- an O vacancy near the interface of SiO2 on Si0.75Ge0.25(001) strained to Si, 2.1 Å into the amorphous SiO2 from interface 2, at a site bonded to 2 Si: HISS (remark: one site in one model; one charge is only metastable; the same calculation in HSE06 missed its lab check) transition level above valence band of Si0.75Ge0.25 (+2/+1) -0.51 eV, transition level above valence band of Si0.75Ge0.25 (+2/0) -1.27 eV, transition level above valence band of Si0.75Ge0.25 (+1/0) -2.03 eV